Calculated properties

The (10-10) face of AgCo [P6_3/mmc] (6.9 Å film) was studied in PBEsol, where its magnetic moment equals 0.9 μB/atom.
A sheet of O1-CoO2 [P-3m1] (1 layer) was studied in LDA, where its magnetic moment equals 0.3 μB/atom.
The (010) face of B27 FeB (5.9 Å film) was studied in PBE, where its magnetic moment equals 0.7 μB/atom.
Within PBE, the (11-20) surface of PdNi [R-3m] (6.7 Å film) is found to have a magnetic moment of 0.5 μB/atom.